First-principles data

Q: What does r²SCAN give for gold on the boron sublattice at the As-core 30° Shockley partial dislocation in BAs (F-43m, No. 216) (Burgers vector 1/6⟨112⟩, line along ⟨110⟩, glide plane (111), core structure: glide set, with its core atoms paired along the line, one defect per 13.5 Å of line)?
A: The nearest-neighbour distance of Au in the bulk, charge state -1 is 2.35 Å, the Löwdin partial charge of Au in the bulk for the -1 charge state is 0.70 e and the Hirshfeld magnetic moment of Au in the bulk in charge state -1 is 0.22 Bohr magnetons.